Simulation summary

We ran PET-OMat-S (machine-learned potential) on NbRh<sub>3</sub> in Pm-3m (remark: without LO-TO splitting) and found that its highest phonon wavenumber at q = 0 (without LO–TO splitting) is 206 cm^-1.

When In<sub>2</sub>SSe<sub>2</sub> in I4<sub>1</sub>md is calculated with SevenNet-l3i5 (machine-learned potential), the volume per atom is 35 A^3/atom.

We ran HSEsol on MgCdZnO<sub>3</sub> in R3m and found that its bulk modulus is 128 GPa.

When LaSF in P-6m2 is calculated with RPA@r²SCAN, the formation energy per atom is -3.3 eV/atom.